First-principles data

Q: What does r2SCAN+rVV10 give for a surface N atom (bonded to 5 Ti, and to Al of the adsorbate; level with the adsorbate-free surface's top heavy atom) beside the adsorbed product of the step AlEt3 → AlEt2* + Et* on clean (100) surface of TiN (adsorbed at an areal density of 0.86/nm²) (remark: the product may have lower forms)?
A: The smallest bonded N–Ti distance is 2.11 Å, the maximum N–Ti bond length is 2.24 Å and the bond length between surface N and adsorbate Al is 1.92 Å.